Computed values

At the r2SCAN+U level, the thorium plutonium oxide Th2PuO6 in P-3m1 shows a Pu local moment of 3.67 μB.

According to r2SCAN, Cs2RbCdF5 in Immm has an average electron effective mass of 0.49 m_e.

According to r2SCAN, intermetallic Mg5Ir2AgIn2 in P4/mbm has a Re(ε) at 633 nm of -8.9 and an optical dielectric constant (imaginary part, 633 nm) of 19.

At the r2SCAN level, intermetallic Y2NiIr in Amm2 shows a reflectance (λ = 450 nm) of 57 %, a reflectance (λ = 550 nm) of 58 %, a reflectance (λ = 633 nm) of 59 % and a reflectance (λ = 650 nm) of 59 %.

At the r2SCAN level, intermetallic V5RhIr4 in P4/mmm shows a product of resistivity and electron mean free path along the least favourable axis of 10.9 ×10⁻¹⁶ Ω m² and a spin polarisation of the current of 7 %.

At the r2SCAN level, Eu4FNa5O16Si4 in I-4 shows a net spin moment of 0.80 μB/atom.

According to r2SCAN, intermetallic Sr2Mg in I4/mmm has a modulus of rigidity (G) of 10.5 GPa, an elastic modulus (E) of 25.9 GPa, a Poisson's ratio of 0.23, a theoretical density of 2.54 g/cc, a bulk modulus under hydrostatic loading of 16.2 GPa and an AU of 0.70.

At the r2SCAN level, RuRh3 in Pm-3m shows a Ru–Rh nearest-neighbor distance of 2.68 Å.